First-principles data

[HSE] h-BN, B vacancy (V(B)), at the measured lattice, charge 0, spin 1/2, about C2v symmetry, nucleus: B with 3 N at 1.41 to 1.46 Å, 2.96 Å from the atom with the most spin, mean of 2 alike (remark: may be spin-contaminated): boron-11 quadrupole coupling constant (QCC) = 3.47 MHz, ηQ = 0.21, integrated spin magnetization in the atom's Voronoi volume = -0.006 electrons, local s-channel spin population (PAW-sphere projection) = 0.001 electrons, PAW-sphere p spin population of the atom = 0.002 electrons